RhO(acac) adsorbate on Rh(211), acac: acetylacetonate by rev-vdW-DF2 -> shortest adsorbate-surface Rh-Rh bond length 2.59 Å, shortest interfacial C–Rh bond, adsorbate C to surface Rh 2.19 Å, shortest interfacial O–Rh bond, adsorbate O to surface Rh 1.99 Å, longest C-C bond length in the adsorbate 1.51 Å, d_max(C-O) within the adsorbate 1.32 Å, d_max(Rh-O) within the adsorbate 2.14 Å